Simulation summary

Task: estimate the DD-PBE0 on HSE06 geometries result for Ca on Hf's site next to interstitial Cu in monoclinic HfO2 in P21/c (charge +2, spin 1/2, about C1 symmetry, nucleus: O with 3 Hf at 2.12 to 2.16 Å and 1 O at 2.30 Å, 2.3 Å from the atom with the most spin).
Answer: ¹⁷O A_iso -56.1 MHz, electron–nuclear dipolar coupling constant T for ¹⁷O (A∥ = A_iso + 2T) -69.3 MHz, e²qQ/h for ¹⁷O -7.05 MHz and net unpaired spin inside the atomic Voronoi polyhedron 0.429 electrons

Task: estimate the r2SCAN+rVV10 result for the reaction O-AlMe(OiPr)* + NH2 → O-Al(OiPr)(CH2)* + NH3 (hydrogen abstraction by a radical; following O-H* + AlMe2(OiPr) → O-AlMe(OiPr)* + CH4; the grafted Al is bonded to one O and one OH of the surface) on α-cristobalite SiO₂(101) at a hydroxyl coverage of 4.9 nm⁻² (one OH per silanol Si) (1.63 nm² cell) (remark: not checked against measurements; a higher saddle may lie on the way; a lower path may exist; depends by tenths of an eV on whether the radical is hydrogen-bonded; depends on whether the radical takes a hydrogen bond).
Answer: forward barrier from the adsorbed state 0.95 eV

Q: What does DD-PBE0 on HSE06 geometries give for aluminum on the zirconium site complexed with an oxygen vacancy in monoclinic ZrO₂ (charge 0, spin 1/2, on the O site with 3 Zr at a mean 2.09 Å, about C1 symmetry, nucleus: O with 4 Zr at 2.16 to 2.28 Å, 2.23 Å from the atom with the most spin)?
A: The ¹⁷O A_iso is -6.62 MHz, the electron–nuclear dipolar coupling constant T for ¹⁷O (A∥ = A_iso + 2T) is -1.42 MHz, the e²qQ/h for ¹⁷O is -0.54 MHz and the net unpaired spin inside the atomic Voronoi polyhedron is 0.010 electrons.

Q: What does rev-vdW-DF2//r2SCAN+rVV10 give for initially unpassivated GaN(101̄0) with hydrogen adsorbed to an areal density of 12.2 atoms/nm² (0.99 nm² cell)?
A: The ΔV_vac relative to the unmodified surface, referenced to the bulk-like potential in the slab interior is -0.19 eV.

Task: estimate the r2SCAN+rVV10 result for the band of the Ge-H stretch of GeH bonded to three Ge (the lower in wavenumber of 2 such; 2 modes per cell) at the reacting site after the step Ge-H* + SiMe3(NMe2) → Ge-SiMe3* + HNMe2 on Ge(111), with one H on each top Ge atom (1.2 nm² cell) (remark: the product may have lower forms).
Answer: mean length of the bonds involved in the stretch 1.548 Å and interatomic force constant along the bond axis, from the Cartesian Hessian 14.4 eV/Å²

Task: estimate the rev-vdW-DF2 result for the band of the Ru-C stretch of CH bonded to two C and Ru (mixed with the Ru-C stretch of C bonded to three C and Ru; one mode per cell) at the reacting site after the step N-H* + Ru(EtCp)(dmpd) → N-Ru(EtCp)* + Hdmpd (dmpd = 2,4-dimethylpentadienyl) on β-Si₃N₄(0001) surface terminated with 6.0 NH₂ and 6.0 NH per nm² (1.5 nm² cell) (remark: such values missed their lab check in r2SCAN+rVV10; the product may have lower forms; less sure, as it couples to atoms that were held).
Answer: harmonic vibrational frequency 461 1/cm

Q: What does ωB97X-D3(BJ) give for an intermediate of the gas-phase ligand exchange Ti(N(CH3)2)2Cl2 + AlH3 → TiH(N(CH3)2)2Cl + AlH2Cl (singlet, with both the old and the new bonds)?
A: The r(Al–Cl) for the bond made in the reaction is 2.24 Å and the Al–Cl Mayer BO (bond made in the reaction) is 0.69.

Q: What does r2SCAN ΔSCF on r2SCAN+rVV10 geometries give for a surface Al atom (bonded to 5 O; 2.4 Å below the adsorbate-free surface's top heavy atom) beside intact adsorbed ZrCl4 on bare amorphous Al2O3 (coverage 0.90 per nm²) (remark: its lab check passed, but had no case like this; one small patch, and a learned potential made the glass; at best metastable, as a reacted form is lower)?
A: The Al 2p3/2 BE shift from the substrate signal is 0.28 eV, the initial-state term of ΔE_B(Al 2p3/2) relative to the substrate line is 0.19 eV and the final-state (screening) contribution to the Al 2p3/2 binding energy shift from the substrate line is 0.09 eV.